When Ca on Al's site next to Zn on Al's site in wurtzite AlN (space group P63mc) (charge -1, spin 1/2, about Cs symmetry, nucleus: Al with 4 N at 1.88 to 1.90 Å, 3.21 Å from the atom with the most spin) is calculated with hybrid DFT (HSE06) (remark: the isotropic part lacks core polarization), the smallest-magnitude principal value of the ²⁷Al hyperfine tensor is 0.30 MHz, the aluminum-27 A-tensor principal value ranked second by magnitude is 0.39 MHz and the principal ²⁷Al hyperfine coupling of largest magnitude is 2.25 MHz.